solid Fe(C17H23)2 (C17H23 has SMILES CC(C)(C)c1c[c-](C(C)(C)C)c2ccccc12) (molecular solid crystallizing in P21/c, primitive cell containing 4 formula units) was studied in rev-vdW-DF2, where its average Fe-C bond distance equals 2.099 Å, its shortest C···H contact between neighbouring molecules equals 2.65 Å, its shortest intermolecular H···H distance equals 2.14 Å and its shortest intermolecular C···C distance equals 3.51 Å.